- Co (P4132), dilute Ge solute: r2SCAN ΔH_sol(Ge on Co site) 0.21 eV, enthalpy of solution of Ge substituting for Co at the solubility limit 0.42 eV, volume change per Ge atom substituting for Co 3.6 Å3